Computed values

formula & space group & theory & result \\
\hline
SrYb(CN$_{2}$)Br$_{2}$ & Cm, no. 8 & r2SCAN meta-GGA & electron density-of-states effective mass 0.45 m0; N$_{c}$ at 300 K 7.6e+18 per cm³; energy offset of the second conduction band from the first 0.52 eV; density of states effective mass of holes 44 m0; effective density of states at the valence band edge at 300 K 7.3e+21 per cm³; VB1–VB2 splitting 0.00 eV \\
C$_{20}$H$_{18}$N$_{4}$O$_{12}$S$_{2}$ & P$\bar{1}$, no. 2 & r2SCAN+rVV10 & electron density-of-states effective mass 4.3 m0; N$_{c}$ at 300 K 2.2e+20 per cm³; energy offset of the second conduction band from the first 0.39 eV; hole effective mass m$_{p}$* 7.9 m0; density of states effective mass of holes 5.4 m0; effective density of states at the valence band edge at 300 K 3.2e+20 per cm³ \\
Fe$_{2}$V$_{2}$O$_{7}$ & C2/m, no. 12 & r2SCAN+U & electron density-of-states effective mass 6.8 m0; N$_{c}$ at 300 K 4.5e+20 per cm³; CB1–CB2 separation within the CBM spin channel 0.01 eV; hole effective mass m$_{p}$* 7.6 m0; density of states effective mass of holes 7.5 m0; effective density of states at the valence band edge at 300 K 5.2e+20 per cm³ \\
NaTbSnCl6 & P-31c & r2SCAN+rVV10 & electron density-of-states effective mass 2.6 m0; N$_{c}$ at 300 K 1e+20 per cm³; energy offset of the second conduction band from the first 0.17 eV; hole effective mass m$_{p}$* 0.75 m0; density of states effective mass of holes 0.71 m0; effective density of states at the valence band edge at 300 K 1.5e+19 per cm³ \\
Li2NbO3 & C2/m & r2SCAN meta-GGA & electron density-of-states effective mass 3.4 m0; N$_{c}$ at 300 K 1.6e+20 per cm³; energy offset of the second conduction band from the first 0.62 eV; hole effective mass m$_{p}$* 2.3 m0; density of states effective mass of holes 2.9 m0; effective density of states at the valence band edge at 300 K 1.2e+20 per cm³ \\
CsSr2IO6 & R3 & r2SCAN meta-GGA & electron density-of-states effective mass 0.65 m0; N$_{c}$ at 300 K 1.3e+19 per cm³; energy offset of the second conduction band from the first 2.64 eV; hole effective mass m$_{p}$* 10 m0; density of states effective mass of holes 11 m0; effective density of states at the valence band edge at 300 K 8.8e+20 per cm³ \\
Mn(SO$_{4}$)F & P$\bar{1}$, no. 2 & r2SCAN+U & electron density-of-states effective mass 6.5 m0; N$_{c}$ at 300 K 4.1e+20 per cm³; CB1–CB2 separation within the CBM spin channel 0.47 eV; ΔE from CBM to opposite-spin CBM 2.32 eV; hole effective mass m$_{p}$* 5.2 m0; density of states effective mass of holes 6.4 m0 \\
TlCa2PuBr8 & P2/m & r2SCAN+rVV10 & electron density-of-states effective mass 10 m0; N$_{c}$ at 300 K 8.5e+20 per cm³; CB1–CB2 separation within the CBM spin channel 0.02 eV; ΔE from CBM to opposite-spin CBM 1.64 eV; density of states effective mass of holes 12 m0; effective density of states at the valence band edge at 300 K 1.1e+21 per cm³ \\